crystal  symmetry  case  method  remark  average in-plane stress (σ_xx + σ_yy)/2 (tensile > 0) [GPa]
rhombohedral N8PbSi5  R-3m, #166  +1.5% biaxial strain in the (0001) plane, other dimensions held  DFT-PBE  -  8.909
trigonal LaLuO3 (lanthanum lutetium oxide)  P3m1, #156  +1.6% biaxial strain in the (0001) plane, other dimensions held  DFT-PBEsol  -  5.654
orthorhombic Ba2TiPbO6 (barium titanium lead oxide)  Amm2, #38  +3% biaxial strain in the (001) plane, other dimensions held  DFT-r2SCAN  -  7.776
monoclinic Ge2N4Si  P2_1/m, #11  +1.5% biaxial strain in the (001) plane, other dimensions held  DFT-r2SCAN  -  7.251
zincblende SZn  -  +0.8% biaxial strain in the (001) plane  DFT (LDA)  doubtful  0.617
ScGa2AlO6  Cm  +3% biaxial strain in the (001) plane  DFT (LDA)  -  9.684
tetragonal CuAlO2 (copper aluminum oxide)  I-42d, #122  +2.4% biaxial strain in the (001) plane  DFT-PBEsol  -  3.237
ZrCuInBi  P4/nmm  -1% biaxial strain in the (001) plane  DFT-PBE  doubtful  -1.583
CdZn5O6  Cm  +2.4% biaxial strain in the (100) plane, other dimensions held  DFT (LDA)  -  7.274
Mg3Ag13  P4mm  -2% biaxial strain in the (001) plane  DFT-PBEsol  -  -2.313
4H-Ge  -  +2.4% biaxial strain in the (0001) plane  DFT-PBE  -  3.054
lead-tin yellow type I (O4Pb2Sn)  P4_2/mbc, #135  +2.4% biaxial strain in the (100) plane, other dimensions held  DFT-PBE  -  2.513
Pb2ZrNbO6  P4mm  +2.4% biaxial strain in the (001) plane  DFT-r2SCAN  -  5.340
SrTiO3  R3m  +2.25% biaxial strain in the (11-20) plane, other dimensions held  DFT-PBE  -  5.761
monoclinic GeO8TiZr2  Cm, #8  -3.6% biaxial strain in the (010) plane, other dimensions held  DFT-r2SCAN  -  -17.89
trigonal ScCu2GaO4 (scandium copper gallium oxide)  P-3m1, #164  +3% biaxial strain in the (0001) plane, other dimensions held  DFT-PBE  -  7.181
MoB  I41/amd  -2.4% biaxial strain in the (001) plane  DFT (LDA)  -  -17.59
brookite (O2Ti)  -  +2.4% biaxial strain in the (001) plane, other dimensions held  DFT-PBEsol  -  10.44
orthorhombic PtAgCuAl intermetallic  Pmmm, #47  +1% biaxial strain in the (001) plane  DFT-PBEsol  doubtful  2.013
monoclinic As2In8P3Sb3  Pm, #6  +3% biaxial strain in the (100) plane, other dimensions held  DFT-PBEsol  -  3.256
Sn2GeTe3  P-3m1  +1% biaxial strain in the (0001) plane  MS2  -  0.497
orthorhombic YbScSi2 (ytterbium scandium silicide)  Amm2, #38  +0.75% biaxial strain in the (100) plane  DFT-PBE  -  1.153
trigonal ordered Si0.5Ge0.5  P3m1, #156  +3% biaxial strain in the (11-20) plane, other dimensions held  DFT-PBEsol  -  5.314
AuAgTe4  P2/c  -1.5% biaxial strain in the (100) plane  PBE+D3(BJ)  -  -1.188